Calculated properties

[PBEsol] K2PbSSe in P21/m, (010) surface, 10.8 Å film: specific surface energy = 0.2 J/m^2
[SevenNet-0 (machine-learned potential)] Sr2GdO4 in Pbam, (100) surface, 15.3 Å film: specific surface energy = 1.0 J/m^2